Relaxed structures from a DFT study of these cases:
- MoOCl4 adsorbed on a full inhibitor layer of 3-hexyne (bound by hexyne → C6H9* + ½ H2; 2.8 per nm²) on bare TiN(100)
- MoOCl4 adsorbed on a full inhibitor layer of 3-hexyne (bound by hexyne → C6H9* + ½ H2; 2.8 per nm²), less one molecule per cell, on bare TiN(100)
- the reaction MoOCl4 → MoOCl3* + Cl* at a full inhibitor layer of 3-hexyne (bound by hexyne → C6H9* + ½ H2; 2.8 per nm²), less one molecule per cell, on bare TiN(100)

They can include metastable forms and reference structures, such as a clean host or a free molecule. Learned potentials proposed many of the starting structures, and made any amorphous part.

A slab (C30Cl4H45MoN80OTi80, net moment 1 μB), relaxed in r2SCAN+rVV10 with the first 80 atoms held:
241
Lattice="13.3585 0 0 0 13.3585 0 0 0 27.5" pbc="T T F"
N 0 0 6
N 6.679 0 6
Ti 4.676 0.668 6
Ti 11.355 0.668 6
N 2.672 1.336 6
N 9.351 1.336 6
Ti 0.668 2.004 6
Ti 7.347 2.004 6
N 5.343 2.672 6
N 12.023 2.672 6
Ti 3.34 3.34 6
Ti 10.019 3.34 6
N 1.336 4.008 6
N 8.015 4.008 6
Ti 6.011 4.676 6
Ti 12.691 4.676 6
N 4.008 5.343 6
N 10.687 5.343 6
Ti 2.004 6.011 6
Ti 8.683 6.011 6
N 0 6.679 6
N 6.679 6.679 6
Ti 4.676 7.347 6
Ti 11.355 7.347 6
N 2.672 8.015 6
N 9.351 8.015 6
Ti 0.668 8.683 6
Ti 7.347 8.683 6
N 5.343 9.351 6
N 12.023 9.351 6
Ti 3.34 10.019 6
Ti 10.019 10.019 6
N 1.336 10.687 6
N 8.015 10.687 6
Ti 6.011 11.355 6
Ti 12.691 11.355 6
N 4.008 12.023 6
N 10.687 12.023 6
Ti 2.004 12.691 6
Ti 8.683 12.691 6
Ti 0 0 8.112
Ti 6.679 0 8.112
N 4.676 0.668 8.112
N 11.355 0.668 8.112
Ti 2.672 1.336 8.112
Ti 9.351 1.336 8.112
N 0.668 2.004 8.112
N 7.347 2.004 8.112
Ti 5.343 2.672 8.112
Ti 12.023 2.672 8.112
N 3.34 3.34 8.112
N 10.019 3.34 8.112
Ti 1.336 4.008 8.112
Ti 8.015 4.008 8.112
N 6.011 4.676 8.112
N 12.691 4.676 8.112
Ti 4.008 5.343 8.112
Ti 10.687 5.343 8.112
N 2.004 6.011 8.112
N 8.683 6.011 8.112
Ti 0 6.679 8.112
Ti 6.679 6.679 8.112
N 4.676 7.347 8.112
N 11.355 7.347 8.112
Ti 2.672 8.015 8.112
Ti 9.351 8.015 8.112
N 0.668 8.683 8.112
N 7.347 8.683 8.112
Ti 5.343 9.351 8.112
Ti 12.023 9.351 8.112
N 3.34 10.019 8.112
N 10.019 10.019 8.112
Ti 1.336 10.687 8.112
Ti 8.015 10.687 8.112
N 6.011 11.355 8.112
N 12.691 11.355 8.112
Ti 4.008 12.023 8.112
Ti 10.687 12.023 8.112
N 2.004 12.691 8.112
N 8.683 12.691 8.112
N 13.353 0.002 10.241
Ti 4.706 0.658 10.222
Ti 11.337 0.692 10.24
N 2.675 1.334 10.236
Ti 0.648 2.007 10.222
Ti 7.366 1.979 10.227
N 5.351 2.676 10.238
Ti 10.049 3.342 10.239
Ti 3.347 3.359 10.217
N 1.334 4.016 10.24
N 8.017 4.008 10.244
Ti 5.991 4.707 10.22
Ti 12.665 4.669 10.22
N 4.003 5.352 10.249
Ti 2.031 6.029 10.243
Ti 8.691 6.021 10.25
N 0.004 6.681 10.244
Ti 11.348 7.326 10.242
Ti 0.688 8.706 10.209
Ti 7.316 8.671 10.244
N 12.015 9.349 10.244
Ti 3.349 9.996 10.242
Ti 9.988 10.021 10.235
N 1.346 10.689 10.238
Ti 6.035 11.35 10.248
Ti 12.708 11.352 10.22
N 4.015 12.017 10.247
N 10.684 12.026 10.25
Ti 1.999 12.666 10.214
Ti 8.656 12.695 10.232
N 6.678 13.355 10.248
N 9.354 1.335 10.251
N 12.028 2.669 10.257
N 10.681 5.342 10.259
N 6.678 6.678 10.261
Ti 4.676 7.356 10.255
N 2.671 8.016 10.261
N 9.344 8.016 10.251
N 5.34 9.355 10.26
N 8.013 10.677 10.252
Ti 2.673 1.338 12.215
Ti 5.344 2.669 12.227
Ti 1.339 4.009 12.228
Ti 8.018 4.018 12.227
Ti 13.347 6.686 12.25
Ti 12.02 9.369 12.236
Ti 4.011 12.028 12.242
Ti 10.691 12.026 12.246
Ti 0.005 13.352 12.234
N 0.694 1.994 12.336
N 7.342 2.035 12.309
N 3.332 3.325 12.349
N 9.998 3.319 12.323
N 6.021 4.65 12.297
N 12.715 4.698 12.293
Ti 9.359 8.001 12.272
N 0.63 8.689 12.257
N 7.342 8.653 12.298
N 3.361 10.027 12.323
N 10.032 10.021 12.335
N 6.008 11.385 12.323
N 2.008 12.703 12.337
N 8.694 12.666 12.314
Ti 6.677 0.013 12.44
N 4.666 0.675 12.369
N 11.367 0.666 12.355
Ti 9.337 1.327 12.366
Ti 12.053 2.672 12.395
Ti 3.994 5.33 12.394
Ti 10.706 5.317 12.423
N 1.994 6.006 12.352
N 8.682 6.001 12.38
Ti 6.636 6.659 12.399
N 4.657 7.377 12.364
N 11.357 7.352 12.391
Ti 2.643 8.03 12.39
Ti 1.338 10.698 12.385
Ti 8.007 10.675 12.355
N 12.686 11.361 12.359
Ti 5.331 9.368 12.496
H 8.619 8.09 14.529
C 6.831 0.222 14.641
C 4.049 5.2 14.645
H 13.252 7.618 14.586
C 1.463 10.666 14.601
C 12.513 2.867 14.704
H 9.725 4.484 14.732
C 10.761 4.826 14.692
H 0.974 6.186 14.727
C 1.999 8.108 14.699
H 10.067 9.153 14.728
C 5.606 9.624 14.698
C 8.013 0.674 14.8
C 9.312 1.049 14.791
C 11.637 3.756 14.769
C 5.138 5.816 14.803
C 6.398 6.351 14.777
C 1.773 9.455 14.775
C 6.831 10.003 14.757
C 8.16 10.189 14.756
H 10.159 12.408 14.832
H 2.967 12.993 14.81
H 11.353 0.358 14.864
H 2.122 4.305 14.942
H 7.491 4.477 14.894
H 0.474 12.523 14.858
H 9.537 2.098 14.996
C 0.816 7.223 15.038
H 6.468 7.408 15.041
H 2.966 7.743 15.038
C 9.033 8.982 15.027
H 8.546 11.168 15.034
H 1.046 2.015 15.091
H 3.855 2.513 15.112
C 10.372 0.055 15.219
H 8.468 5.934 15.194
H 10.691 6.938 15.272
H 4.907 0.555 15.439
C 7.496 5.477 15.354
C 1.188 11.886 15.4
H 13.068 0.976 15.502
C 0.04 2.018 15.532
C 3.054 4.489 15.496
H 5.427 12.253 15.494
C 11.038 5.977 15.653
O 11.801 10.31 15.711
C 2.449 12.672 15.72
C 5.773 13.28 15.656
H 12.102 6.071 15.856
H 4.529 8.283 15.939
H 3.875 9.891 15.924
C 3.621 3.151 15.971
C 4.817 9.339 15.956
H 0.609 7.218 16.114
H 9.055 8.733 16.093
H 2.207 0.202 16.308
H 0.705 11.616 16.336
H 3.141 12.064 16.305
H 10.416 13.305 16.305
H 2.777 5.107 16.357
H 7.374 5.318 16.43
H 4.542 3.3 16.535
H 2.906 2.625 16.605
H 10.548 5.81 16.615
C 0.086 2.478 16.987
C 6.22 0.116 17.099
H 0.434 3.511 17.058
C 5.568 9.627 17.249
H 6.53 1.149 17.269
H 6.474 9.02 17.325
H 5.877 10.672 17.305
H 7.072 12.831 17.332
H 12.45 2.422 17.432
Mo 11.737 10.313 17.385
H 0.747 1.839 17.575
Cl 9.539 11.029 17.847
H 5.412 13.24 17.796
Cl 0.538 9.589 17.989
Cl 11.025 8.219 18.115
H 4.939 9.411 18.114
Cl 12.392 12.436 18.144

A slab (C30Cl4H45MoN80OTi80, net moment 0.9 μB), relaxed in r2SCAN+rVV10 with the first 80 atoms held:
241
Lattice="13.3585 0 0 0 13.3585 0 0 0 27.5" pbc="T T F"
N 0 0 6
N 6.679 0 6
Ti 4.676 0.668 6
Ti 11.355 0.668 6
N 2.672 1.336 6
N 9.351 1.336 6
Ti 0.668 2.004 6
Ti 7.347 2.004 6
N 5.343 2.672 6
N 12.023 2.672 6
Ti 3.34 3.34 6
Ti 10.019 3.34 6
N 1.336 4.008 6
N 8.015 4.008 6
Ti 6.011 4.676 6
Ti 12.691 4.676 6
N 4.008 5.343 6
N 10.687 5.343 6
Ti 2.004 6.011 6
Ti 8.683 6.011 6
N 0 6.679 6
N 6.679 6.679 6
Ti 4.676 7.347 6
Ti 11.355 7.347 6
N 2.672 8.015 6
N 9.351 8.015 6
Ti 0.668 8.683 6
Ti 7.347 8.683 6
N 5.343 9.351 6
N 12.023 9.351 6
Ti 3.34 10.019 6
Ti 10.019 10.019 6
N 1.336 10.687 6
N 8.015 10.687 6
Ti 6.011 11.355 6
Ti 12.691 11.355 6
N 4.008 12.023 6
N 10.687 12.023 6
Ti 2.004 12.691 6
Ti 8.683 12.691 6
Ti 0 0 8.112
Ti 6.679 0 8.112
N 4.676 0.668 8.112
N 11.355 0.668 8.112
Ti 2.672 1.336 8.112
Ti 9.351 1.336 8.112
N 0.668 2.004 8.112
N 7.347 2.004 8.112
Ti 5.343 2.672 8.112
Ti 12.023 2.672 8.112
N 3.34 3.34 8.112
N 10.019 3.34 8.112
Ti 1.336 4.008 8.112
Ti 8.015 4.008 8.112
N 6.011 4.676 8.112
N 12.691 4.676 8.112
Ti 4.008 5.343 8.112
Ti 10.687 5.343 8.112
N 2.004 6.011 8.112
N 8.683 6.011 8.112
Ti 0 6.679 8.112
Ti 6.679 6.679 8.112
N 4.676 7.347 8.112
N 11.355 7.347 8.112
Ti 2.672 8.015 8.112
Ti 9.351 8.015 8.112
N 0.668 8.683 8.112
N 7.347 8.683 8.112
Ti 5.343 9.351 8.112
Ti 12.023 9.351 8.112
N 3.34 10.019 8.112
N 10.019 10.019 8.112
Ti 1.336 10.687 8.112
Ti 8.015 10.687 8.112
N 6.011 11.355 8.112
N 12.691 11.355 8.112
Ti 4.008 12.023 8.112
Ti 10.687 12.023 8.112
N 2.004 12.691 8.112
N 8.683 12.691 8.112
Ti 4.707 0.648 10.222
N 2.672 1.334 10.237
Ti 0.629 1.969 10.234
Ti 7.357 1.979 10.214
N 5.346 2.675 10.23
Ti 10.059 3.335 10.24
Ti 3.339 3.355 10.221
N 1.334 4.006 10.25
N 8.021 4.007 10.233
Ti 5.99 4.707 10.212
Ti 12.673 4.669 10.214
N 4.003 5.347 10.248
N 10.685 5.343 10.248
Ti 2.038 6.034 10.238
Ti 8.692 6.019 10.239
N 0.006 6.679 10.231
Ti 4.677 7.348 10.249
Ti 11.348 7.339 10.231
Ti 0.668 8.696 10.201
Ti 7.311 8.683 10.246
N 12.013 9.355 10.242
Ti 3.376 9.989 10.233
Ti 10.008 10.038 10.243
N 1.342 10.686 10.246
Ti 6.037 11.361 10.25
Ti 12.67 11.38 10.221
N 4.007 12.016 10.248
Ti 1.972 12.69 10.213
Ti 11.372 0.66 10.264
N 9.365 1.333 10.27
N 12.031 2.663 10.266
N 6.681 6.68 10.255
N 2.671 8.022 10.257
N 9.343 8.024 10.252
N 5.344 9.353 10.265
N 8.016 10.68 10.259
N 10.672 12.03 10.275
Ti 8.67 12.691 10.252
N 6.685 13.356 10.256
N 13.354 13.353 10.259
Ti 2.658 1.333 12.216
Ti 5.342 2.671 12.214
Ti 1.346 4.021 12.236
Ti 8.018 4.025 12.21
Ti 0.003 6.686 12.228
N 0.645 8.683 12.226
N 12.676 11.33 12.244
Ti 4.032 12.029 12.248
N 4.666 0.676 12.347
Ti 9.336 1.355 12.342
N 0.697 1.98 12.342
N 7.35 2.054 12.261
N 3.33 3.317 12.35
N 10.009 3.334 12.327
N 6.026 4.644 12.278
N 12.718 4.706 12.26
Ti 9.354 8.006 12.255
N 7.346 8.651 12.314
Ti 12.03 9.355 12.337
N 3.352 10.035 12.331
N 10.012 10.009 12.318
Ti 1.361 10.683 12.261
N 2.027 12.685 12.306
N 8.662 12.694 12.343
N 11.372 0.679 12.358
Ti 12.077 2.673 12.422
Ti 3.993 5.33 12.395
Ti 10.701 5.318 12.387
N 1.997 6.01 12.373
N 8.685 6.004 12.371
Ti 6.655 6.649 12.386
N 11.357 7.345 12.352
N 4.658 7.365 12.354
Ti 2.647 8.049 12.415
Ti 7.964 10.68 12.373
N 6.002 11.388 12.35
Ti 6.682 0.027 12.495
Ti 5.325 9.328 12.49
Ti 10.651 12.02 12.459
Ti 0.015 13.264 12.681
H 0.31 7.236 14.438
O 0.121 12.691 14.352
C 6.746 0.626 14.603
H 9.151 2.76 14.643
C 12.581 3.068 14.635
C 4.126 5.095 14.642
C 2.119 8.471 14.595
C 10.819 5.009 14.715
C 6.452 6.295 14.727
H 8.62 8.286 14.693
C 5.536 9.378 14.747
Cl 12.258 9.443 14.724
C 11.706 3.965 14.75
H 7.672 4.495 14.836
H 9.789 4.671 14.804
C 5.204 5.738 14.771
H 3.169 8.226 14.772
H 9.947 9.496 14.813
C 6.667 9.978 14.786
C 7.959 10.338 14.781
H 4.388 11.517 14.756
Cl 10.598 12.125 14.77
C 7.914 1.122 14.854
H 4.717 1.253 14.88
H 6.509 7.359 14.949
C 1.843 9.825 14.935
H 8.238 11.363 15.017
C 9.055 1.762 15.076
H 1.087 2.201 15.14
H 1.725 6.435 15.134
C 1.194 7.381 15.085
C 8.943 9.242 15.133
H 3.307 12.891 15.147
H 2.143 4.487 15.177
H 8.512 6.013 15.23
H 10.617 7.13 15.168
C 2.367 11.028 15.196
C 7.574 5.475 15.325
C 3.563 11.859 15.403
C 5.591 1.018 15.502
H 3.397 3.322 15.484
C 3.173 4.395 15.546
H 13.095 1.246 15.603
C 0.075 2.282 15.558
C 11.119 6.243 15.551
H 12.183 6.459 15.573
Mo 0.456 11.205 15.61
H 11.028 1.261 15.83
H 6.05 3.098 15.947
H 4.583 7.823 15.86
C 4.926 8.846 16.035
H 5.306 0.138 16.069
H 0.762 7.608 16.065
C 10.019 1.452 16.188
H 8.984 9.073 16.215
H 4.027 9.407 16.281
H 7.412 5.261 16.388
C 5.858 2.16 16.475
H 10.796 6.094 16.586
H 9.693 0.583 16.755
H 10.06 2.317 16.859
H 0.389 3.949 16.911
H 5.105 11.57 16.925
C 4.042 11.807 16.88
C 0.111 2.893 16.955
C 3.266 4.866 16.995
H 6.728 1.948 17.1
H 4.998 2.31 17.131
H 2.981 5.916 17.08
H 6.716 8.157 17.051
Cl 1.098 12.959 17.082
C 5.876 8.832 17.228
H 12.486 2.828 17.421
H 4.293 4.768 17.352
H 6.288 9.821 17.433
H 3.495 11.054 17.445
H 3.859 12.756 17.376
H 0.822 2.36 17.587
H 2.617 4.279 17.644
Cl 13.298 10.042 17.587
H 5.353 8.491 18.124

A slab (C30Cl4H45MoN80OTi80), relaxed in r2SCAN+rVV10 with the first 80 atoms held:
241
Lattice="13.3585 0 0 0 13.3585 0 0 0 27.5" pbc="T T F"
N 0 0 6
N 6.679 0 6
Ti 4.676 0.668 6
Ti 11.355 0.668 6
N 2.672 1.336 6
N 9.351 1.336 6
Ti 0.668 2.004 6
Ti 7.347 2.004 6
N 5.343 2.672 6
N 12.023 2.672 6
Ti 3.34 3.34 6
Ti 10.019 3.34 6
N 1.336 4.008 6
N 8.015 4.008 6
Ti 6.011 4.676 6
Ti 12.691 4.676 6
N 4.008 5.343 6
N 10.687 5.343 6
Ti 2.004 6.011 6
Ti 8.683 6.011 6
N 0 6.679 6
N 6.679 6.679 6
Ti 4.676 7.347 6
Ti 11.355 7.347 6
N 2.672 8.015 6
N 9.351 8.015 6
Ti 0.668 8.683 6
Ti 7.347 8.683 6
N 5.343 9.351 6
N 12.023 9.351 6
Ti 3.34 10.019 6
Ti 10.019 10.019 6
N 1.336 10.687 6
N 8.015 10.687 6
Ti 6.011 11.355 6
Ti 12.691 11.355 6
N 4.008 12.023 6
N 10.687 12.023 6
Ti 2.004 12.691 6
Ti 8.683 12.691 6
Ti 0 0 8.112
Ti 6.679 0 8.112
N 4.676 0.668 8.112
N 11.355 0.668 8.112
Ti 2.672 1.336 8.112
Ti 9.351 1.336 8.112
N 0.668 2.004 8.112
N 7.347 2.004 8.112
Ti 5.343 2.672 8.112
Ti 12.023 2.672 8.112
N 3.34 3.34 8.112
N 10.019 3.34 8.112
Ti 1.336 4.008 8.112
Ti 8.015 4.008 8.112
N 6.011 4.676 8.112
N 12.691 4.676 8.112
Ti 4.008 5.343 8.112
Ti 10.687 5.343 8.112
N 2.004 6.011 8.112
N 8.683 6.011 8.112
Ti 0 6.679 8.112
Ti 6.679 6.679 8.112
N 4.676 7.347 8.112
N 11.355 7.347 8.112
Ti 2.672 8.015 8.112
Ti 9.351 8.015 8.112
N 0.668 8.683 8.112
N 7.347 8.683 8.112
Ti 5.343 9.351 8.112
Ti 12.023 9.351 8.112
N 3.34 10.019 8.112
N 10.019 10.019 8.112
Ti 1.336 10.687 8.112
Ti 8.015 10.687 8.112
N 6.011 11.355 8.112
N 12.691 11.355 8.112
Ti 4.008 12.023 8.112
Ti 10.687 12.023 8.112
N 2.004 12.691 8.112
N 8.683 12.691 8.112
Ti 4.7 0.653 10.219
N 2.667 1.329 10.244
Ti 0.633 1.973 10.242
Ti 7.354 1.987 10.21
N 5.343 2.674 10.233
Ti 10.051 3.337 10.247
Ti 3.34 3.357 10.224
N 1.33 4.001 10.246
N 8.016 4.009 10.239
Ti 5.983 4.703 10.224
Ti 12.665 4.667 10.203
N 4.004 5.349 10.245
N 10.681 5.346 10.248
Ti 2.036 6.007 10.234
Ti 8.689 6.018 10.244
N 0.006 6.686 10.233
Ti 4.695 7.346 10.24
Ti 11.344 7.345 10.232
N 2.673 8.016 10.233
Ti 0.659 8.732 10.205
Ti 7.322 8.683 10.241
N 12.015 9.359 10.248
Ti 3.36 10.012 10.219
Ti 10.018 10.037 10.249
Ti 6.036 11.351 10.232
Ti 12.692 11.373 10.244
N 4.005 12.023 10.238
Ti 1.963 12.666 10.223
Ti 8.668 12.694 10.245
N 6.68 13.356 10.244
Ti 11.363 0.663 10.261
N 9.358 1.337 10.275
N 12.026 2.664 10.269
N 6.687 6.678 10.253
N 9.345 8.024 10.252
N 5.343 9.352 10.252
N 1.344 10.686 10.257
N 8.021 10.681 10.253
N 10.678 12.03 10.276
N 13.351 13.354 10.273
Ti 2.654 1.333 12.225
Ti 5.336 2.665 12.222
Ti 1.342 4.026 12.239
Ti 8.014 4.028 12.221
N 12.709 4.715 12.237
Ti 13.346 6.687 12.208
Ti 2.673 7.992 12.24
Ti 4.031 12.035 12.222
N 4.662 0.673 12.338
N 0.692 1.984 12.336
N 7.33 2.04 12.27
N 6.02 4.649 12.313
N 4.669 7.375 12.329
Ti 9.366 8.011 12.259
N 0.675 8.673 12.265
N 7.343 8.659 12.309
N 3.366 10.012 12.274
N 10.015 10.015 12.331
N 12.694 11.337 12.28
N 5.998 11.379 12.308
N 8.662 12.693 12.342
Ti 6.689 0.005 12.446
N 11.35 0.692 12.351
Ti 9.316 1.363 12.354
Ti 12.069 2.68 12.403
N 3.329 3.324 12.371
N 10.001 3.338 12.352
Ti 3.997 5.321 12.42
Ti 10.69 5.316 12.403
N 1.986 6.014 12.375
N 8.688 6.006 12.377
Ti 6.645 6.668 12.372
N 11.36 7.348 12.351
Ti 12.044 9.379 12.355
Ti 7.968 10.673 12.362
Ti 10.632 12.033 12.396
N 2.023 12.679 12.365
Ti 5.32 9.356 12.488
Ti 1.392 10.664 12.461
Ti 13.34 13.306 12.573
O 13.222 12.909 14.393
H 2.864 8.216 14.459
C 6.572 0.207 14.608
H 8.469 2.802 14.626
C 12.789 3.15 14.634
C 4.114 5.446 14.632
H 1.068 8.213 14.62
H 8.669 8.292 14.615
C 1.992 10.211 14.624
H 3.04 10.533 14.616
C 11.85 3.966 14.742
C 10.955 5.02 14.692
Cl 12.296 9.521 14.736
C 5.476 9.593 14.718
H 4.383 1.923 14.84
C 5.26 5.971 14.801
C 6.513 6.477 14.817
C 6.669 10.061 14.75
C 7.977 10.337 14.778
Cl 10.491 12.229 14.823
C 7.578 0.965 14.872
H 1.459 2.62 14.879
H 6.587 7.56 14.922
C 1.986 8.706 14.925
H 9.959 9.502 14.928
H 4.603 12.751 14.902
C 8.628 1.786 15.001
H 9.941 4.72 14.957
H 8.288 11.356 14.995
H 7.618 4.638 15.098
H 12.436 6.565 15.089
C 8.934 9.223 15.141
H 8.598 6.115 15.196
H 10.782 7.133 15.207
H 2.107 5.612 15.301
C 5.315 0.048 15.424
C 0.508 2.523 15.426
C 7.633 5.679 15.441
C 11.429 6.28 15.412
H 0.34 1.45 15.509
H 10.71 1.638 15.622
H 2.838 4.05 15.555
C 3.039 5.125 15.618
C 1.339 11.002 15.639
C 4.642 1.378 15.756
H 4.414 8.211 15.936
Mo 12.867 11.831 15.88
C 9.708 1.659 16.046
H 2.122 8.49 15.991
C 4.816 9.22 16.037
H 8.878 8.983 16.208
H 3.957 9.871 16.214
H 3.719 1.229 16.323
H 5.309 2.016 16.338
H 5.564 12.876 16.351
H 7.546 5.649 16.532
H 11.47 6.14 16.497
H 9.584 0.758 16.639
H 9.658 2.524 16.716
H 0.729 4.241 16.728
C 1.388 11.815 16.654
C 0.613 3.16 16.808
C 3.383 5.502 17.055
H 3.563 6.575 17.143
H 6.571 8.569 17.141
C 5.743 9.274 17.246
Cl 12.571 0.266 17.384
H 1.461 2.754 17.364
H 13.066 2.953 17.377
H 4.29 4.986 17.376
H 6.172 10.27 17.375
Cl 11.779 10.534 17.545
H 3.276 12.274 17.484
H 2.577 5.237 17.741
C 2.213 12.388 17.731
H 1.995 0.098 17.823
H 5.196 9.019 18.156
H 2.109 10.635 19.012
C 1.902 11.704 19.068
H 0.85 11.833 19.318
H 2.512 12.135 19.863

A slab (C30Cl4H45MoN80OTi80, net moment 1 μB), relaxed in r2SCAN+rVV10 with the first 80 atoms held:
241
Lattice="13.3585 0 0 0 13.3585 0 0 0 27.5" pbc="T T F"
N 0 0 6
N 6.679 0 6
Ti 4.676 0.668 6
Ti 11.355 0.668 6
N 2.672 1.336 6
N 9.351 1.336 6
Ti 0.668 2.004 6
Ti 7.347 2.004 6
N 5.343 2.672 6
N 12.023 2.672 6
Ti 3.34 3.34 6
Ti 10.019 3.34 6
N 1.336 4.008 6
N 8.015 4.008 6
Ti 6.011 4.676 6
Ti 12.691 4.676 6
N 4.008 5.343 6
N 10.687 5.343 6
Ti 2.004 6.011 6
Ti 8.683 6.011 6
N 0 6.679 6
N 6.679 6.679 6
Ti 4.676 7.347 6
Ti 11.355 7.347 6
N 2.672 8.015 6
N 9.351 8.015 6
Ti 0.668 8.683 6
Ti 7.347 8.683 6
N 5.343 9.351 6
N 12.023 9.351 6
Ti 3.34 10.019 6
Ti 10.019 10.019 6
N 1.336 10.687 6
N 8.015 10.687 6
Ti 6.011 11.355 6
Ti 12.691 11.355 6
N 4.008 12.023 6
N 10.687 12.023 6
Ti 2.004 12.691 6
Ti 8.683 12.691 6
Ti 0 0 8.112
Ti 6.679 0 8.112
N 4.676 0.668 8.112
N 11.355 0.668 8.112
Ti 2.672 1.336 8.112
Ti 9.351 1.336 8.112
N 0.668 2.004 8.112
N 7.347 2.004 8.112
Ti 5.343 2.672 8.112
Ti 12.023 2.672 8.112
N 3.34 3.34 8.112
N 10.019 3.34 8.112
Ti 1.336 4.008 8.112
Ti 8.015 4.008 8.112
N 6.011 4.676 8.112
N 12.691 4.676 8.112
Ti 4.008 5.343 8.112
Ti 10.687 5.343 8.112
N 2.004 6.011 8.112
N 8.683 6.011 8.112
Ti 0 6.679 8.112
Ti 6.679 6.679 8.112
N 4.676 7.347 8.112
N 11.355 7.347 8.112
Ti 2.672 8.015 8.112
Ti 9.351 8.015 8.112
N 0.668 8.683 8.112
N 7.347 8.683 8.112
Ti 5.343 9.351 8.112
Ti 12.023 9.351 8.112
N 3.34 10.019 8.112
N 10.019 10.019 8.112
Ti 1.336 10.687 8.112
Ti 8.015 10.687 8.112
N 6.011 11.355 8.112
N 12.691 11.355 8.112
Ti 4.008 12.023 8.112
Ti 10.687 12.023 8.112
N 2.004 12.691 8.112
N 8.683 12.691 8.112
Ti 4.701 0.652 10.22
N 2.668 1.329 10.243
Ti 0.631 1.969 10.24
Ti 7.354 1.986 10.21
N 5.343 2.674 10.233
Ti 10.05 3.335 10.248
Ti 3.339 3.358 10.226
N 1.329 4 10.25
N 8.016 4.009 10.239
Ti 5.982 4.702 10.224
Ti 12.665 4.667 10.204
N 4.004 5.349 10.246
N 10.681 5.345 10.248
Ti 2.037 6.007 10.234
Ti 8.69 6.018 10.243
N 0.006 6.686 10.233
Ti 4.694 7.346 10.241
Ti 11.343 7.343 10.229
N 2.672 8.017 10.232
Ti 0.658 8.732 10.206
Ti 7.322 8.683 10.241
Ti 3.36 10.013 10.22
Ti 6.038 11.351 10.232
Ti 12.694 11.378 10.244
N 4.002 12.024 10.241
Ti 1.953 12.669 10.222
Ti 8.669 12.696 10.248
N 6.68 13.355 10.245
Ti 11.372 0.661 10.264
N 9.361 1.336 10.278
N 12.026 2.664 10.269
N 6.687 6.678 10.254
N 9.344 8.024 10.251
N 5.343 9.352 10.252
N 12.015 9.36 10.254
Ti 10.02 10.036 10.251
N 1.344 10.686 10.259
N 8.023 10.681 10.253
N 10.679 12.03 10.277
N 13.352 13.355 10.25
Ti 2.652 1.334 12.223
Ti 5.335 2.665 12.223
Ti 1.342 4.03 12.243
Ti 8.014 4.028 12.22
N 12.71 4.712 12.238
Ti 13.348 6.685 12.208
Ti 2.672 7.993 12.242
Ti 4.033 12.033 12.225
N 4.66 0.672 12.339
N 11.35 0.691 12.348
N 0.69 1.982 12.331
N 7.33 2.041 12.269
N 10.001 3.337 12.347
N 6.019 4.649 12.312
N 4.669 7.376 12.329
Ti 9.362 8.011 12.26
N 0.673 8.673 12.263
N 7.342 8.659 12.309
N 3.368 10.013 12.27
N 10.016 10.012 12.33
N 12.698 11.341 12.286
N 5.998 11.379 12.307
N 8.666 12.692 12.344
Ti 6.689 0.005 12.446
Ti 9.312 1.36 12.364
Ti 12.069 2.679 12.401
N 3.328 3.323 12.371
Ti 3.995 5.321 12.419
Ti 10.69 5.32 12.405
N 1.985 6.015 12.375
N 8.687 6.004 12.377
Ti 6.642 6.667 12.374
N 11.36 7.347 12.35
Ti 12.037 9.36 12.362
Ti 7.97 10.674 12.362
Ti 10.643 12.029 12.396
N 2.023 12.678 12.361
Ti 5.321 9.357 12.494
Ti 1.383 10.666 12.463
Ti 13.345 13.301 12.735
H 2.874 8.211 14.436
O 13.243 12.986 14.422
C 6.589 0.212 14.608
H 8.504 2.79 14.605
C 4.098 5.44 14.631
H 1.077 8.198 14.618
H 8.647 8.283 14.622
C 1.988 10.201 14.618
H 3.031 10.539 14.616
C 12.794 3.146 14.657
C 11.844 3.95 14.733
C 10.942 5.002 14.671
Cl 12.272 9.458 14.738
C 5.476 9.599 14.718
C 6.67 10.068 14.749
H 4.44 1.973 14.84
C 5.246 5.961 14.8
C 6.502 6.463 14.815
C 7.979 10.337 14.778
Cl 10.526 12.195 14.826
C 7.606 0.959 14.855
H 1.44 2.536 14.942
H 9.925 4.687 14.908
H 6.578 7.545 14.932
C 1.997 8.697 14.911
H 9.953 9.481 14.919
H 4.608 12.795 14.921
C 8.668 1.77 14.968
H 8.298 11.353 14.994
H 7.597 4.617 15.087
H 12.397 6.55 15.141
C 8.926 9.215 15.141
H 8.584 6.089 15.2
H 10.737 7.099 15.235
H 2.09 5.607 15.295
C 5.336 0.081 15.434
C 7.616 5.656 15.437
C 11.387 6.247 15.434
C 0.477 2.493 15.475
H 2.813 4.041 15.54
H 0.255 1.432 15.581
H 10.75 1.583 15.586
C 3.019 5.114 15.611
C 1.289 10.977 15.613
C 4.694 1.429 15.758
H 4.42 8.219 15.946
C 9.75 1.637 16.01
H 2.149 8.477 15.973
C 4.817 9.232 16.039
Mo 12.813 11.684 15.985
H 8.876 8.981 16.21
H 3.955 9.879 16.211
H 3.772 1.306 16.332
H 5.38 2.057 16.33
H 5.582 12.913 16.362
H 7.525 5.619 16.528
H 11.404 6.082 16.516
H 9.609 0.75 16.621
C 1.353 11.824 16.616
H 9.723 2.515 16.665
C 0.578 3.148 16.848
H 0.703 4.228 16.763
C 3.361 5.483 17.051
H 3.547 6.554 17.144
H 6.577 8.602 17.149
C 5.743 9.3 17.248
H 3.278 12.387 17.298
Cl 12.488 0.193 17.437
H 1.419 2.739 17.413
H 13.027 2.948 17.413
H 4.265 4.96 17.371
H 6.163 10.3 17.373
C 2.229 12.47 17.606
H 1.97 0.174 17.669
H 2.553 5.218 17.734
Cl 11.8 10.383 17.651
H 5.197 9.045 18.159
H 2.273 10.772 18.964
C 2.028 11.836 18.988
H 0.989 11.938 19.297
H 2.669 12.322 19.724
